PbSnSeTe [P4/mmm], +2% uniaxial strain along [110], other dimensions held by GGA-PBE → energy relative to the unstrained cell 4.161 meV/atom, uniaxial stress, positive in tension 1.981 GPa
MgI2, 2D slab, uniaxially strained in-plane by -0.8%, normal to a shortest lattice vector by MACE-MPA-0 (machine-learned potential) → energy relative to the unstrained cell 0.292 meV/atom, uniaxial stress, positive in tension -0.230 N/m
MgZn3O4 [Cm], -2.4% biaxial strain in the (100) plane by GGA-PBE (remark: doubtful: it includes the strain energy of another functional's geometry) → energy relative to the unstrained cell 21.16 meV/atom
ordered Sn0.5Si0.5O2 [Cmmm], (001) plane strained biaxially by +0.75% by rigid-ion Morse (force field) → energy relative to the unstrained cell 1.716 meV/atom, mean in-plane stress, positive in tension 3.580 GPa
GaS, 2D slab, uniaxially strained in-plane by -0.8%, normal to a shortest lattice vector by GGA-PBE → energy relative to the unstrained cell 0.545 meV/atom, uniaxial stress, positive in tension -0.630 N/m
2H-GaCuO2, (0001) plane strained biaxially by +3% by GGA-PBEsol → energy relative to the unstrained cell 16.82 meV/atom, mean in-plane stress, positive in tension 7.692 GPa
InPS4 [I-4], +1% [100] uniaxial strain by GGA-PBE → energy relative to the unstrained cell 0.125 meV/atom, uniaxial stress, positive in tension 0.208 GPa
SnSi3O8 [P2/m], +1.5% uniaxial strain along [001] by PET-OMAD-S (machine-learned potential) → energy relative to the unstrained cell 1.640 meV/atom, uniaxial stress, positive in tension 3.922 GPa
MoMnCN [P-6m2], [0001]–[1-100] shear strain: +1.12% by SevenNet-0 (machine-learned potential) → energy relative to the unstrained cell -2.546 meV/atom, shear stress 0.431 GPa
ZnS [P3m1], (0001) plane strained biaxially by -1% by PET-OMAD-S+D3(BJ) (machine-learned potential) → energy relative to the unstrained cell 1.908 meV/atom, mean in-plane stress, positive in tension -1.658 GPa
CaMgTa2N4 [I-4m2], -0.75% biaxial strain in the (001) plane by PET-OMat-S (machine-learned potential) → energy relative to the unstrained cell 2.211 meV/atom, mean in-plane stress, positive in tension -4.325 GPa
NbTaNa2O6 [R3], +2% biaxial strain parallel to (0001), zero out-of-plane strain by MACE-MPA-0 (machine-learned potential) → energy relative to the unstrained cell 7.703 meV/atom, mean in-plane stress, positive in tension 4.608 GPa
GaInSc3N5 [I4mm], -0.5% [001] uniaxial strain by GGA-PBEsol → energy relative to the unstrained cell 0.280 meV/atom, uniaxial stress, positive in tension -1.384 GPa
ordered W0.875Mo0.125 [P-4m2], -1.6% [001] uniaxial strain by GFN1-xTB (tight binding) → energy relative to the unstrained cell 8.119 meV/atom, uniaxial stress, positive in tension -9.432 GPa
PrOCl [P4/nmm], (001) plane strained biaxially by +3% by SevenNet-0 (machine-learned potential) → energy relative to the unstrained cell 10.80 meV/atom, mean in-plane stress, positive in tension 2.857 GPa
chalcopyrite InAgS2 [I-42d], (110) plane strained biaxially by -1% by SevenNet-l3i5 (machine-learned potential) → energy relative to the unstrained cell 1.273 meV/atom, mean in-plane stress, positive in tension -0.807 GPa
AlCu2Ag [Imm2], -0.8% [001] uniaxial strain by EAM (force field) → energy relative to the unstrained cell 0.118 meV/atom, uniaxial stress, positive in tension -0.319 GPa
In2BAs3 [P3m1], -1% [0001] uniaxial strain by MACE-MPA-0 (machine-learned potential) → energy relative to the unstrained cell 0.737 meV/atom, uniaxial stress, positive in tension -0.970 GPa
Ni6FeMn [P4/mmm], (110) plane strained biaxially by -0.75% by MEAM (force field) → energy relative to the unstrained cell 1.316 meV/atom, mean in-plane stress, positive in tension -2.516 GPa
wurtzite CdS [P63mc], -1% uniaxial strain along [11-20] by GGA-PBEsol → energy relative to the unstrained cell 0.445 meV/atom, uniaxial stress, positive in tension -0.502 GPa
GaSc2YN4 [C2/m], -3.6% uniaxial deformation along [001], cell otherwise fixed by MACE-MPA-0 (machine-learned potential) → energy relative to the unstrained cell 18.69 meV/atom, uniaxial stress, positive in tension -14.72 GPa
CuCo2O2S2 [Imma], +1% uniaxial strain along [001] by GGA-PBEsol → energy relative to the unstrained cell 0.323 meV/atom, uniaxial stress, positive in tension 0.993 GPa
AlLaSi [I41md], (001) plane strained biaxially by -2.4% by LDA → energy relative to the unstrained cell 13.92 meV/atom, mean in-plane stress, positive in tension -4.458 GPa
Ni3Pt3Fe2 [P-4m2], -3% biaxial strain parallel to (001), zero out-of-plane strain by EAM (force field) → energy relative to the unstrained cell 30.08 meV/atom, mean in-plane stress, positive in tension -14.12 GPa